First-principles data

According to r2SCAN+rVV10, the reaction OH* + MeSO3H → O3SMe* + H2O (surface group's replacement) on wurtzite ZnO(0001) with a bridging hydroxyl coverage of 5.6 OH/nm² (1.08 nm² cell) (remark: not checked against measurements; the polar slab has an unscreened field) has an E<sub>rxn</sub> at the most stable site found (separated products vs. separated reactants) of -1.79 eV.